DFT results

| Formula | Symmetry | Case | Theory | Remark | Result | measured |
|---|---|---|---|---|---|---|
| Sc$_{2}$Re$_{2}$BC$_{2}$ | P1 | - | rVV10 | - | average DOS within approximately ±0.4 eV of the Fermi level 0.406 states/eV per atom | - |
| ZrTi$_{3}$B$_{2}$ | P-1 | +1.5% equibiaxial strain in (100) | PBEsol | - | average DOS within approximately ±0.4 eV of the Fermi level 0.796 states/eV per atom; strain-induced change in total energy 6.144 meV per atom; ⟨σ$_{∥}$⟩ (tension positive) 4.654 GPa | - |
| Ti$_{4}$Pt$_{2}$In$_{5}$ | P2/m | fixed Hf$_{4}$Pt$_{2}$In$_{5}$ cell | r²SCAN | - | average DOS within approximately ±0.4 eV of the Fermi level 0.772 states/eV per atom | - |
| PtIrRuMo3 | Amm2, No. 38 | pressurized to 16 GPa | revTPSS | - | average DOS within approximately ±0.4 eV of the Fermi level 0.745 states/eV per atom | - |
| Ba$_{4}$AgAu$_{2}$Bi | R3m | R3m ordering, 50% unlike pairs | HSE06 | - | average DOS within approximately ±0.4 eV of the Fermi level 0.530 states/eV per atom | - |
| Ti$_{2}$Nb$_{4}$Ni$_{9}$ | Cm | - | PBEsol | - | average DOS within approximately ±0.4 eV of the Fermi level 0.959 states/eV per atom | - |
| CoCd$_{2}$ | Fddd | - | PBEsol | - | average DOS within approximately ±0.4 eV of the Fermi level 0.722 states/eV per atom; spin polarization near E$_{F}$ -44.00 %; highest spin moment of any atom 1.174 μ_B | - |
| Nb$_{2}$FeNi$_{9}$ | P4/mmm | fixed Zr$_{2}$FeNi$_{9}$ cell | r²SCAN | - | average DOS within approximately ±0.4 eV of the Fermi level 1.090 states/eV per atom; spin polarization near E$_{F}$ -15.45 %; highest spin moment of any atom 3.363 μ_B | - |
| Sc$_{4}$NiIn$_{3}$ | P4/mmm | ISPIN = 1 | SCAN | - | average DOS within approximately ±0.4 eV of the Fermi level 0.668 states/eV per atom | - |
| TaCo8 | I4/mmm | spins ferromagnetic | r²SCAN | - | average DOS within approximately ±0.4 eV of the Fermi level 0.916 states/eV per atom; spin polarization near E$_{F}$ -66.12 %; highest spin moment of any atom 1.671 μ_B | - |
| Mn2PdAl3 | P4/mmm | no spin | r²SCAN | - | average DOS within approximately ±0.4 eV of the Fermi level 1.021 states/eV per atom | - |
| Pb$_{5}$Ge$_{4}$Si$_{7}$ | Pm | - | PBEsol | - | average DOS within approximately ±0.4 eV of the Fermi level 0.227 states/eV per atom | - |
| CoPt$_{2}$Ni$_{8}$ | C2/m | +1% equibiaxial strain in (010) | rMS-RPBEl | doubtful: the cells may be in different spin or electronic states, so their differences needn't come from the stated change | average DOS within approximately ±0.4 eV of the Fermi level 1.060 states/eV per atom; spin polarization near E$_{F}$ -62.55 %; highest spin moment of any atom 1.907 μ_B | - |
| Cr5Ge3C | P63/mcm | -1.2% uniaxial strain along [0001] | PBEsol | - | average DOS within approximately ±0.4 eV of the Fermi level 0.959 states/eV per atom; spin polarization near E$_{F}$ -2.24 %; highest spin moment of any atom 0.770 μ_B; strain-induced change in total energy 1.533 meV per atom; uniaxial normal stress (compression negative) -3.088 GPa | - |
| Mg$_{3}$Cu$_{2}$Zn$_{2}$P$_{4}$ | P-3m1 | - | r²SCAN | - | average DOS within approximately ±0.4 eV of the Fermi level 0.049 states/eV per atom | - |
| SrMg$_{2}$Ir$_{4}$Si$_{4}$ | I-42m | under 7.5 GPa pressure | LDA | - | average DOS within approximately ±0.4 eV of the Fermi level 0.373 states/eV per atom | - |
| Ga$_{6}$N$_{3}$As$_{2}$Sb | Cm | - | optB88-vdW | - | average DOS within approximately ±0.4 eV of the Fermi level 0.081 states/eV per atom | - |
| Sc4Te3Se | Pm-3m | Imma order with 50% unlike pairs | PBEsol | - | average DOS within approximately ±0.4 eV of the Fermi level 0.772 states/eV per atom | - |
| Mn2B | Fddd | +3.6% shear strain between [001] and [100] | AM05 | - | average DOS within approximately ±0.4 eV of the Fermi level 0.969 states/eV per atom | - |
| Zr$_{2}$Ti$_{2}$Ru$_{3}$N$_{7}$ | R3m | under biaxial strain of -1.5% in the (0001) plane, other dimensions fixed | PBEsol | - | average DOS within approximately ±0.4 eV of the Fermi level 0.386 states/eV per atom; strain-induced change in total energy 10.83 meV per atom; ⟨σ$_{∥}$⟩ (tension positive) -11.66 GPa | - |
| TiWRu$_{3}$Co$_{2}$Ni | I2$_{1}$2$_{1}$2$_{1}$ | under 8 GPa pressure | SCAN | - | average DOS within approximately ±0.4 eV of the Fermi level 0.869 states/eV per atom | - |
| FeCoMn | Pnma | under uniaxial strain of +1% in the [010] direction | HSE06 | - | average DOS within approximately ±0.4 eV of the Fermi level 0.631 states/eV per atom; strain-induced change in total energy 1.527 meV per atom; uniaxial normal stress (compression negative) 5.111 GPa | - |
| Nb$_{3}$Si$_{5}$C$_{8}$ | P3m1 | - | SCAN | - | average DOS within approximately ±0.4 eV of the Fermi level 0.332 states/eV per atom | - |
| FeGe$_{6}$Se$_{3}$Te$_{4}$ | R3m | - | r2SCAN+rVV10 | - | average DOS within approximately ±0.4 eV of the Fermi level 0.246 states/eV per atom; spin polarization near E$_{F}$ -44.40 %; highest spin moment of any atom 3.323 μ_B | - |
| HfZr4Se5Te5 | P3m1 | on the lattice of HfTi4Se5Te5 | rev-vdW-DF2 | - | average DOS within approximately ±0.4 eV of the Fermi level 0.332 states/eV per atom | - |
| Ni$_{6}$InO$_{8}$ | Fm-3m | - | PBEsol | - | average DOS within approximately ±0.4 eV of the Fermi level 1.225 states/eV per atom; spin polarization near E$_{F}$ -11.96 %; highest spin moment of any atom 0.095 μ_B | - |
| Y$_{2}$HfZrZn$_{12}$ | P-6m2 | - | r²SCAN | - | average DOS within approximately ±0.4 eV of the Fermi level 0.405 states/eV per atom | - |
| Mg4Pd3Cu | Fmmm | - | HSE12s | - | average DOS within approximately ±0.4 eV of the Fermi level 0.289 states/eV per atom | - |
| Hf$_{4}$ZrMn$_{5}$ | P4/mmm | AFM, alternating (100) planes | v2-sregTM | - | average DOS within approximately ±0.4 eV of the Fermi level 1.310 states/eV per atom; highest spin moment of any atom 0.615 μ_B | - |
| Sb$_{2}$Al$_{5}$P$_{4}$As$_{3}$ | R3m | - | MGGAC | - | average DOS within approximately ±0.4 eV of the Fermi level 0.305 states/eV per atom | - |
| Ba$_{2}$FeF$_{6}$ | I4/mmm | AFM, alternating (101) planes | PBEsol | - | average DOS within approximately ±0.4 eV of the Fermi level 0.365 states/eV per atom; highest spin moment of any atom 3.488 μ_B; relative energy vs. the run started from ferromagnetic order -36.14 meV per Fe atom | Ba2FeF6 (I4/mmm): ordered moment = 3.46 μB (for Fe, 4.2 K) |
| CaGe$_{4}$O$_{4}$ | I4$_{1}$/amd | - | BEEF-vdW | doubtful: it relaxed to a cell whose proportions differ from the given one's by over 8% | average DOS within approximately ±0.4 eV of the Fermi level 0.434 states/eV per atom | - |